Simulation summary

amorphous InGaZnO4, Ga atom (bonded to 4 O; 3.10 Å from the defect) at an O vacancy holding two H (charge 0; as two H on metals; the missing O was bonded to 2 Ga and 1 Zn; nearest metals Ga at 1.9 Å, Zn at 2.1 Å, Ga at 2.5 Å, Ga at 3.1 Å and Zn at 3.4 Å) / DFT-r2SCAN (remark: such values missed their lab check; a learned potential made the glass; the sign means little, as η is near 1) / ⁷¹Ga quadrupole coupling constant (C_Q) -16.9 MHz / quadrupolar asymmetry parameter ηQ 0.96